Simulation summary

Compound	Space group	Case	Method	Remark	E_f [eV]
Ge2Si	Cm	neutral germanium monovacancy (site 4 of 8), 72-atom simulation cell, Ge-rich chemical potentials	PET-OMat-S (machine-learned potential)	-	2.59
Nb2CrFe3	R-3m	neutral chromium monovacancy, 24-atom simulation cell, with respect to the elemental phases	DFT-PBEsol	doubtful: the cells may be in different spin or electronic states, so their differences needn't come from the stated change	2.28